DFT results

4H-Ge, -4.5% (0001) biaxial strain / GGA-PBE / out-of-plane strain normal to (0001) 1.738 %
ordered Ta0.25Nb0.75Co2 (R3m, rhombohedral), -1.5% (0001) biaxial strain / GGA-PBEsol / out-of-plane strain normal to (0001) 1.099 %
Sn3S4Se2 (P3m1), +2.4% biaxial strain in the (0001) plane / PBE+D3(BJ) / out-of-plane strain normal to (0001) -2.584 %
GeSi5C6 (P3m1), -4.5% biaxial strain in the (0001) plane / GGA-PBE / out-of-plane strain normal to (0001) 1.017 %
beta-tridymite SiO2 (P63/mmc), -1.2% biaxial strain in the (0001) plane / GGA-PBEsol / out-of-plane strain normal to (0001) 0.915 %
NbS2Te2W (P-6m2, hexagonal), -3.6% (0001) biaxial strain / rev-vdW-DF2 / out-of-plane strain normal to (0001) 1.240 %
Co2NiPd (R-3m, rhombohedral), -1% (0001) biaxial strain / GGA-PBEsol / out-of-plane strain normal to (0001) 0.679 %
C4NbTaVZr (R3m, rhombohedral), +3% (0001) biaxial strain / GGA-PBEsol / out-of-plane strain normal to (0001) -2.109 %